At the DFT (r2SCAN) level, an In dangling bond (backed by two As and one O) with added H near the interface of HfO2 on In-terminated InAs(001) (0.2 Å into the InAs from interface 1, the upper cation-terminated (001) face of InAs against HfO2) (remark: one site in one model; a lower structure may be missing; not checked against measurements) shows a binding energy (positive if bound) relative to interstitial H 7.1 Å into the InAs (Fermi level at the VBM of InAs) of 0.20 eV, a binding energy (positive if bound) relative to interstitial H 7.1 Å into the InAs (Fermi level at mid-gap of InAs) of 0.20 eV and a binding energy (positive if bound) relative to interstitial H 7.1 Å into the InAs (Fermi level at the CBM of InAs) of 0.20 eV.